HSE06 ΔSCF on r2SCAN+rVV10 geometries gives a C atom (in C3H8AlO2; bonded to 3 H and C; one of 2 alike) of the adsorbed product of the step O-AlMe(OiPr)* + H2O → O-Al(OH)(OiPr)* + CH4 (earlier: AlMe2(OiPr) monomer binds at O-H and loses Me as CH4) on hydroxylated monoclinic HfO2(-111), with 2.3 terminal OH and 2.3 bridging OH per nm² (coverage 0.76 per nm²) (remark: not checked against measurements; the product may have lower forms) a C 1s BE shift from gas-phase Al(CH3)2(OiPr) (reference atom: C bonded to 3 H and C) of -0.50 eV.
r2SCAN ΔSCF on r2SCAN+rVV10 geometries gives a C atom (bonded to 2 F and 2 C; one of 4 alike) of intact adsorbed octafluorocyclobutane on hydroxylated m-ZrO2(-111) slab with 4.5 bridge-bonded OH per nm² of surface (coverage 0.75 per nm²) (remark: not checked against measurements) a core-level C 1s binding-energy shift (relative to C bonded to 2 F and 2 C in gaseous C4F8) of -0.57 eV, an initial-state part of the C 1s shift (relative to C bonded to 2 F and 2 C in gaseous C4F8) of 0.33 eV and a final-state (screening) part of the C 1s shift (relative to C bonded to 2 F and 2 C in gaseous C4F8) of -0.90 eV.
r2SCAN ΔSCF on r2SCAN+rVV10 geometries gives a C atom (bonded to 3 H and C) of intact adsorbed acetic acid on bare Cu2O(111) (coverage 0.81 per nm²) (remark: not checked against measurements; another termination may be more stable; the surface is metastable, as it has a lower form; includes a rearrangement of the slab; less sure, as electrons probably drifted into a level that the hole pulls down) a C 1s core-electron binding energy shift (ΔCEBE) relative to C bound to 3 H and C in an isolated AcOH molecule of -0.44 eV and a ΔBE_final-state(C 1s) vs. C bonded to 3 H and C in AcOH(g) of -1.33 eV.
PBEsol ΔSCF on r2SCAN+rVV10 geometries gives a C atom (bonded to O and 2 C) of intact adsorbed hexafluoroacetylacetone (enol) on clean MgO(100) (coverage 0.71 per nm²) (remark: not checked against measurements; at best metastable, as a reacted form is lower; a bond of the surface opens; less sure, as electrons probably drifted into a level that the hole pulls down) a C 1s ΔBE (ref. C in gas-phase hfacH, bonded to O and 2 C, bonds to non-H atoms 1.31, 1.36 and 1.52 Å) of -3.03 eV.
r2SCAN ΔSCF on r2SCAN+rVV10 geometries predicts that a C atom (in C5H7O2; bonded to H and 2 C) of reacted acetylacetone (enol) (split into C5H7O2 (on Si) and H (on Si)) on (2×2) adatom and rest-atom reconstruction of bare Si(111) (coverage 0.65 per nm²) (remark: not checked against measurements; the real surface's full reconstruction is left out; other products may be lower; less sure, as electrons probably drifted into a level that the hole pulls down) has a ΔE_B(C 1s) relative to gas-phase acacH (C bonded to H and 2 C) of -0.41 eV and a final-state (screening) part of the C 1s shift (relative to C bonded to H and 2 C in gaseous Hacac) of -2.27 eV.
PBEsol ΔSCF on HSE06 geometries predicts that a C atom (bonded to 3 Si at 1.78 to 1.80 Å; 3.3 Å from the defect's centre; 1.2 Å into the 4H-SiC from the interface) at interstitial C (charge 0; 1.1 Å into the amorphous SiO2 from the interface) in a stack of SiO2/4H-SiC(1-100) interface (remark: atoms' shifts narrowly missed their lab check; one small model of the interface) has a ΔBE(C 1s) vs. the interior average of defect-free 4H-SiC of -1.57 eV, an initial-state term of the C 1s XPS chemical shift, measured from the mean peak position within the 4H-SiC of the defect-free model of -1.42 eV and a C 1s final-state shift with respect to the mean line in the interior of pristine 4H-SiC of -0.15 eV.
r2SCAN ΔSCF on r2SCAN+rVV10 geometries gives a C atom (bonded to 2 H, N and C; one of 4 alike) of intact adsorbed Hf(NEtMe)4 on clean Mo(110) surface (coverage 0.65 per nm²) (remark: not checked against measurements) a core-level C 1s binding-energy shift (relative to C bonded to 2 H, N and C in gaseous Hf(NEtMe)4, after adding the adsorbate-free surface's work function) of -0.56 eV, an initial-state part of the C 1s shift (relative to C bonded to 2 H, N and C in gaseous Hf(NEtMe)4, after adding the adsorbate-free surface's work function) of 1.92 eV and a final-state (screening) part of the C 1s shift (relative to C bonded to 2 H, N and C in gaseous Hf(NEtMe)4, after adding the adsorbate-free surface's work function) of -2.48 eV.
r2SCAN ΔSCF on r2SCAN+rVV10 geometries predicts that a C atom (bonded to 4 C; one of 2 alike) of intact adsorbed 2,2,6,6-tetramethyl-3,5-heptanedione (enol) on Ru(0001), with a quarter layer of O in hcp hollows (2×2) (coverage 0.57 per nm²) (remark: not checked against measurements) has a core-level C 1s binding-energy shift (relative to C bonded to 4 C in gaseous Hthd, a mean over 2 such atoms, after adding the adsorbate-free surface's work function) of -0.10 eV, an initial-state part of the C 1s shift (relative to C bonded to 4 C in gaseous Hthd, a mean over 2 such atoms, after adding the adsorbate-free surface's work function) of 1.28 eV and a final-state (screening) part of the C 1s shift (relative to C bonded to 4 C in gaseous Hthd, a mean over 2 such atoms, after adding the adsorbate-free surface's work function) of -1.38 eV.
r2SCAN ΔSCF on r2SCAN+rVV10 geometries gives a C atom (bonded to H, 2 C and Sc; C-C 1.41 Å, C-Sc 2.49 Å; one of 10 alike) of intact adsorbed ScCp3 on (101) face of alpha-cristobalite SiO2 carrying 4.9 hydroxyls per square nanometre as single silanols (coverage 0.61 per nm²) (remark: not checked against measurements; partly dissociated, with a bond stretched by over 18%) a core-level C 1s binding-energy shift (relative to C bonded to H, 2 C and Sc in gaseous ScCp3) of -0.29 eV and an initial-state part of the C 1s shift (relative to C bonded to H, 2 C and Sc in gaseous ScCp3) of 0.19 eV.
PBEsol ΔSCF on r2SCAN+rVV10 geometries gives a C atom (bonded to 3 H and N, and to Ti of the surface; one of 2 alike) of intact adsorbed Ta(NMe2)5 on bare C54-TiSi2(001) (coverage 0.64 per nm²) (remark: not checked against measurements; the thin slab distorts; the surface is metastable, as it has a lower form; at best metastable, as a reacted form is lower) a C 1s binding energy plus the adsorbate-free surface's work function, minus the 1s binding energy of C bonded to 3 H and N in gas-phase Ta(NMe2)5 of -1.03 eV.
PBEsol ΔSCF on r2SCAN+rVV10 geometries gives a C atom (bonded to H and 2 C, and to Ru of the surface; one of 4 alike) of intact adsorbed MgCp2 on bare RuAl(110) (coverage 1.00 per nm²) (remark: not checked against measurements; partly dissociated, with a bond stretched by over 18%; at best metastable, as a reacted form is lower) a core-level C 1s binding-energy shift (relative to C bonded to H, 2 C and Mg in gaseous MgCp2, after adding the adsorbate-free surface's work function) of -1.22 eV.
r2SCAN ΔSCF gives Be on C's site in 4H-SiC (P63mc) (4H polytype, charge +4, on the C site with 4 Si at 1.89 Å, atom: C with 1 Be at 1.83 Å and 4 Si at 1.86 to 2.00 Å, 1.8 Å from the defect) (remark: such values missed their lab check) a C 1s binding energy shift with respect to the corresponding site in the pristine bulk of 2.43 eV, a C 1s XPS chemical shift vs. the mean of all carbon sites in the defect-free crystal of 2.40 eV, a C 1s BE shift due to initial-state effects, relative to the same lattice site in the pristine bulk of 2.60 eV and a final-state contribution to the C 1s core-level shift relative to the same site in the perfect crystal of -0.17 eV.